HBr/Si(100) at a coverage of 6.8 HBr per nm² (starting from the clean p(2×2) buckled-dimer surface), recoil ejection of H from the surface, H atom 1.61 Å below the topmost atom, with 1 H-Si bond to the surface, 4.032 eV recoil along the outward surface normal, 1.18 nm² cell, 0 K, single trajectory / r²SCAN molecular dynamics / magnetization integrated over the atomic spheres of the H at 31.17 fs: 0.38 μB